Formula & Case & Method & Remark & Nuclear quadrupole coupling constant C_Q of ⁷¹Ga [MHz] & Asymmetry ηQ of the quadrupole coupling tensor \\
\hline
amorphous In-Ga mixed oxide with a molar In-to-Ga ratio of 1:5 & Ga atom (bonded to 5 O; 3.87 Å from the defect) at an O vacancy holding two H (charge 0; as two H on metals; the missing O was bonded to 1 In and 2 Ga; nearest metals Ga at 2.0 Å, In at 2.0 Å, Ga at 2.4 Å, Ga at 3.0 Å and Ga at 3.2 Å) & r2SCAN & such values missed their lab check; a learned potential made the glass & 11.7 & 0.69 \\
amorphous In-Ga-Zn oxide (In:Ga:Zn = 1:4:1) & Ga atom (bonded to 5 O; 3.37 Å from the defect) at an O vacancy holding one H (charge +1; as H on metal; the missing O was bonded to 1 In, 2 Ga and 1 Zn; nearest metals Ga at 1.8 Å, In at 2.3 Å, Ga at 2.8 Å, Zn at 2.9 Å and Zn at 3.2 Å) & r2SCAN & such values missed their lab check; a learned potential made the glass & -11.5 & 0.54 \\